Within DFT-PBEsol, the (11-20) surface of HfZr3Sb2P2 in P3m1 (7.6 Å film) is found to have an average distance from each atom to its closest neighbor of 2.588 angstrom, a film thickness measured between the outermost atomic centers of 6.072 angstrom and a minimum nearest-neighbour distance of 2.455 angstrom.